Simulation summary

Au dissolved in Nb$_{2}$N [P$\bar{3}$1m] (chemical potentials bounded by the elemental phases or spontaneous vacancy formation, competing compounds not considered) was studied in RPBE on r2SCAN geometries (remark: not checked against measurements; a lower, disordered structure isn't counted; this route is in doubt), where its equilibrium activation energy for diffusion by the interstitial mechanism, relative to its most stable site (Nb-rich limit) equals 4.44 eV and its equilibrium activation energy for diffusion by the interstitial mechanism, relative to its most stable site (N-rich limit) equals 5.66 eV.
Within PBEsol on r2SCAN geometries, Cu dissolved in IrSi [Pnma] (chemical potentials bounded by the elemental phases or spontaneous vacancy formation, competing compounds not considered) (remark: not checked against measurements) is found to have an equilibrium activation energy for diffusion by the interstitial mechanism, relative to its most stable site (Ir-rich limit) of 1.84 eV and an equilibrium activation energy for diffusion by the interstitial mechanism, relative to its most stable site (Si-rich limit) of 3.30 eV.
Within r2SCAN, Os dissolved in IrO$_{2}$ [P4$_{2}$/mnm] (chemical potentials bounded by the elemental phases or spontaneous vacancy formation, competing compounds not considered) (remark: not checked against measurements; this route is in doubt) is found to have an equilibrium activation energy for diffusion by the interstitial mechanism, relative to its most stable site (Ir-rich limit) of 6.53 eV and an equilibrium activation energy for diffusion by the interstitial mechanism, relative to its most stable site (O-rich limit) of 9.39 eV.
Ti dissolved in ZrC [Fm$\bar{3}$m] (chemical potentials bounded by the elemental phases or spontaneous vacancy formation, competing compounds not considered) was studied in r2SCAN (remark: not checked against measurements), where its equilibrium activation energy for diffusion by the interstitial mechanism, relative to its most stable site (Zr-rich limit) equals 8.12 eV and its equilibrium activation energy for diffusion by the interstitial mechanism, relative to its most stable site (C-rich limit) equals 9.27 eV.
V dissolved in TiN [Fm$\bar{3}$m] (chemical potentials bounded by the elemental phases or spontaneous vacancy formation, competing compounds not considered) was studied in optB86b-vdW on r2SCAN geometries (remark: not checked against measurements), where its equilibrium activation energy for diffusion by the interstitial mechanism, relative to its most stable site (Ti-rich limit) equals 7.55 eV and its equilibrium activation energy for diffusion by the interstitial mechanism, relative to its most stable site (N-rich limit) equals 10.06 eV.
Within r2SCAN, dissolved Be in Pd2Si [P-62m] (rich limits set by the pure elements or spontaneous vacancies, ignoring other compounds) (remark: not checked against measurements) is found to have an equilibrium activation energy for diffusion by the interstitial mechanism, relative to its most stable site (Pd-rich limit) of 2.89 eV and an equilibrium activation energy for diffusion by the interstitial mechanism, relative to its most stable site (Si-rich limit) of 1.67 eV.
Within optB86b-vdW on r2SCAN geometries, Ti dissolved in MoC [P$\bar{6}$m2] (chemical potentials bounded by the elemental phases or spontaneous vacancy formation, competing compounds not considered) (remark: not checked against measurements) is found to have an equilibrium activation energy for diffusion by the interstitial mechanism, relative to its most stable site (Mo-rich limit) of 8.96 eV and an equilibrium activation energy for diffusion by the interstitial mechanism, relative to its most stable site (C-rich limit) of 9.41 eV.
Re dissolved in Ta$_{4}$N$_{5}$ [I4/m] (chemical potentials bounded by the elemental phases or spontaneous vacancy formation, competing compounds not considered) was studied in optB86b-vdW on r2SCAN geometries (remark: not checked against measurements; this route is in doubt), where its equilibrium activation energy for diffusion by the interstitial mechanism, relative to its most stable site (Ta-rich limit) equals 4.91 eV and its equilibrium activation energy for diffusion by the interstitial mechanism, relative to its most stable site (N-rich limit) equals 7.46 eV.
Sn dissolved in W$_{2}$C [P$\bar{3}$1m] (chemical potentials bounded by the elemental phases or spontaneous vacancy formation, competing compounds not considered) was studied in r2SCAN (remark: not checked against measurements; a lower, disordered structure isn't counted; this route is in doubt), where its equilibrium activation energy for diffusion by the interstitial mechanism, relative to its most stable site (W-rich limit) equals 5.74 eV and its equilibrium activation energy for diffusion by the interstitial mechanism, relative to its most stable site (C-rich limit) equals 5.78 eV.
Cr dissolved in Ta$_{2}$N [P$\bar{3}$1m] (chemical potentials bounded by the elemental phases or spontaneous vacancy formation, competing compounds not considered) was studied in optB86b-vdW on r2SCAN geometries (remark: not checked against measurements), where its equilibrium activation energy for diffusion by the interstitial mechanism, relative to its most stable site (Ta-rich limit) equals 5.41 eV and its equilibrium activation energy for diffusion by the interstitial mechanism, relative to its most stable site (N-rich limit) equals 6.96 eV.
Dissolved V in Ta2C [P-3m1] (rich limits set by the pure elements or spontaneous vacancies, ignoring other compounds) was studied in optB86b-vdW on r2SCAN geometries (remark: not checked against measurements), where its equilibrium activation energy for diffusion by the interstitial mechanism, relative to its most stable site (Ta-rich limit) equals 7.66 eV and its equilibrium activation energy for diffusion by the interstitial mechanism, relative to its most stable site (C-rich limit) equals 8.66 eV.
Co dissolved in Mo$_{3}$Si [Pm$\bar{3}$n] (chemical potentials bounded by the elemental phases or spontaneous vacancy formation, competing compounds not considered) was studied in optB86b-vdW on r2SCAN geometries (remark: not checked against measurements), where its equilibrium activation energy for diffusion by the interstitial mechanism, relative to its most stable site (Mo-rich limit) equals 4.82 eV and its equilibrium activation energy for diffusion by the interstitial mechanism, relative to its most stable site (Si-rich limit) equals 4.34 eV.
Within RPBE on r2SCAN geometries, dissolved Cr in TiSi [Pnma] (rich limits set by the pure elements or spontaneous vacancies, ignoring other compounds) (remark: not checked against measurements) is found to have an equilibrium activation energy for diffusion by the interstitial mechanism, relative to its most stable site (Ti-rich limit) of 3.84 eV and an equilibrium activation energy for diffusion by the interstitial mechanism, relative to its most stable site (Si-rich limit) of 4.45 eV.
Within PBEsol on r2SCAN geometries, dissolved In in Ni3Si [Pm-3m] (rich limits set by the pure elements or spontaneous vacancies, ignoring other compounds) (remark: not checked against measurements; a lower, disordered structure isn't counted; this route is in doubt) is found to have an equilibrium activation energy for diffusion by the interstitial mechanism, relative to its most stable site (Ni-rich limit) of 7.07 eV and an equilibrium activation energy for diffusion by the interstitial mechanism, relative to its most stable site (Si-rich limit) of 5.94 eV.
Within optB86b-vdW on r2SCAN geometries, Ta dissolved in ZrB$_{2}$ [P6/mmm] (chemical potentials bounded by the elemental phases or spontaneous vacancy formation, competing compounds not considered) (remark: not checked against measurements; may not be converged with the cell's size; this route is in doubt) is found to have an equilibrium activation energy for diffusion by the interstitial mechanism, relative to its most stable site (Zr-rich limit) of 13.74 eV and an equilibrium activation energy for diffusion by the interstitial mechanism, relative to its most stable site (B-rich limit) of 16.90 eV.
In dissolved in CoSi$_{2}$ [Fm$\bar{3}$m] (chemical potentials bounded by the elemental phases or spontaneous vacancy formation, competing compounds not considered) was studied in r2SCAN (remark: not checked against measurements), where its equilibrium activation energy for diffusion by the interstitial mechanism, relative to its most stable site (Co-rich limit) equals 4.39 eV and its equilibrium activation energy for diffusion by the interstitial mechanism, relative to its most stable site (Si-rich limit) equals 3.77 eV.
Be dissolved in TiB$_{2}$ [P6/mmm] (chemical potentials bounded by the elemental phases or spontaneous vacancy formation, competing compounds not considered) was studied in PBEsol on r2SCAN geometries (remark: not checked against measurements; may not be converged with the cell's size; this route is in doubt), where its equilibrium activation energy for diffusion by the interstitial mechanism, relative to its most stable site (Ti-rich limit) equals 6.74 eV and its equilibrium activation energy for diffusion by the interstitial mechanism, relative to its most stable site (B-rich limit) equals 5.42 eV.
Within RPBE on r2SCAN geometries, Fe dissolved in MoSi$_{2}$ [I4/mmm] (chemical potentials bounded by the elemental phases or spontaneous vacancy formation, competing compounds not considered) (remark: not checked against measurements; may not be converged with the cell's size; this route is in doubt) is found to have an equilibrium activation energy for diffusion by the interstitial mechanism, relative to its most stable site (Mo-rich limit) of 4.62 eV and an equilibrium activation energy for diffusion by the interstitial mechanism, relative to its most stable site (Si-rich limit) of 5.82 eV.
Within PBEsol on r2SCAN geometries, Os dissolved in MoP [P$\bar{6}$m2] (chemical potentials bounded by the elemental phases or spontaneous vacancy formation, competing compounds not considered) (remark: not checked against measurements) is found to have an equilibrium activation energy for diffusion by the interstitial mechanism, relative to its most stable site (Mo-rich limit) of 6.61 eV and an equilibrium activation energy for diffusion by the interstitial mechanism, relative to its most stable site (P-rich limit) of 8.14 eV.
Nb dissolved in MoN [Pnma] (chemical potentials bounded by the elemental phases or spontaneous vacancy formation, competing compounds not considered) was studied in RPBE on r2SCAN geometries (remark: not checked against measurements; the perfect host can distort, which makes this less sure; this route is in doubt), where its equilibrium activation energy for diffusion by the interstitial mechanism, relative to its most stable site (Mo-rich limit) equals 10.12 eV and its equilibrium activation energy for diffusion by the interstitial mechanism, relative to its most stable site (N-rich limit) equals 10.56 eV.
V dissolved in WSi$_{2}$ [I4/mmm] (chemical potentials bounded by the elemental phases or spontaneous vacancy formation, competing compounds not considered) was studied in PBEsol on r2SCAN geometries (remark: not checked against measurements; may not be converged with the cell's size; this route is in doubt), where its equilibrium activation energy for diffusion by the interstitial mechanism, relative to its most stable site (W-rich limit) equals 7.89 eV and its equilibrium activation energy for diffusion by the interstitial mechanism, relative to its most stable site (Si-rich limit) equals 9.22 eV.
In dissolved in Mo$_{2}$C [Pbcn] (chemical potentials bounded by the elemental phases or spontaneous vacancy formation, competing compounds not considered) was studied in optB86b-vdW on r2SCAN geometries (remark: not checked against measurements), where its equilibrium activation energy for diffusion by the interstitial mechanism, relative to its most stable site (Mo-rich limit) equals 5.35 eV and its equilibrium activation energy for diffusion by the interstitial mechanism, relative to its most stable site (C-rich limit) equals 5.63 eV.